DFT results

Q: What does PBE+D3 give for ordered Mg0.5Zn0.5O (P4/mmm)?
A: The mixing enthalpy with respect to Fm-3m MgO and Fm-3m ZnO is -7.649 meV per atom.

Q: What does r2SCAN+rVV10 give for ordered Mg0.25Zn0.75O (Pm-3m) (remark: doubtful: it includes the strain energy of another functional's geometry)?
A: The mixing enthalpy with respect to Fm-3m MgO and Fm-3m ZnO is -2.164 meV per atom.